Calculated properties

With HSE06 hybrid DFT, we obtain for Fe substituting for Cr in CrRh3 in Pm-3m (1 in 8) (remark: doubtful) an energy of substitution of 0.1 eV. Calculations on Cd substituting for Ni (4-fold site) in CuCo3Ni2S8 in R3m (1 in 4) with r2SCAN meta-GGA yield an energy of substitution of 0.2 eV. With HSE06 hybrid DFT, we obtain for Ca substituting for K (9-fold site) in KInBr3 in P-3 (1 in 8) an energy of substitution of 0.0 eV. Calculations on a Zn dopant on an In site in InPtRh2 in I4/mmm, #139 (site fraction 1/8) with HSE06 hybrid DFT yield an energy of substitution of 0.3 eV.